* bare monoclinic HfO2(-111), surface Hf atom (bonded to 6 O, and to O of the adsorbate; 1.1 Å below the adsorbate-free surface's top heavy atom) beside intact adsorbed N2O, coverage 0.76 per nm²: r2SCAN ΔSCF on r2SCAN+rVV10 geometries (remark: its lab check passed, but had no case like this; its calibration, in a metal, may not carry over; less sure for a transition metal in a compound) core-level Hf 4f7/2 binding energy (from the vacuum level of the adsorbate-free surface, calibrated to one measured line) 21.88 eV